Calculated properties

[SCAN+rVV10] ZrIrSn (P-62c): density of states within about 0.4 eV of the Fermi level = 0.335 states/eV per atom